Calculated properties

compound & symmetry & system & method & remark & CBM effective mass [m₀] \\
\hline
Mg$_8$S$_7$Se & P3m1 & - & DFT (PBE) & - & 0.25 \\
GeSiO4 & Pmn21 & - & DFT-LDA & - & 0.39 \\
Mo$_4$Se$_5$S$_3$ & Cm & -1% [010] uniaxial strain & GFN1-xTB (tight binding) & doubtful & 0.94 \\
Sn$_2$ZrTiO$_6$ & P4mm & - & PW91 & - & 0.35 \\
Mg3Pb3Zn2S8 & C2/m & - & GLLB-SC & doubtful & 0.36 \\
MoSTe & - & 2D form, +2% uniaxial strain along the shortest lattice vector & PBEsol+D3(BJ) & - & 0.63 \\
B$_3$Sb$_2$As & Imm2 & biaxial ε$_∥$ = -1.5%, (001) plane & TASK & - & 0.28 \\
Cs3RbPt2Cl12 & P-4m2 & +4.5% shear strain between [001] and [100] & DFT (PBEsol) & doubtful & 0.99 \\
AlGaP$_2$ & P3m1 & - & RPBE & - & 0.15 \\
PbCdS$_2$ & P3m1 & at 4 gigapascals & DFT (PBEsol) & - & 0.36 \\
Cd$_3$HgSe$_2$Te$_2$ & Pmm2 & - & PBE+D3 & doubtful: the gap is so narrow that the bands may be inverted & 0.03 \\
GaB$_5$As$_6$ & Pmm2 & - & DFT-LDA & - & 0.29 \\
MgZn$_4$O$_5$ & P6$_3$mc & - & DFT (PBE) & - & 0.19 \\
LiBiO$_3$ & R$\bar{3}$ & - & DFT (PBE) & - & 0.37 \\
Al$_3$GaS$_6$ & R3 & - & DFT-LDA & - & 0.72 \\
Mg$_2$SnSiN$_4$ & I$\bar{4}$ & -3% biaxial strain in (001), no Poisson relaxation & vdW-DF-cx & - & 0.29 \\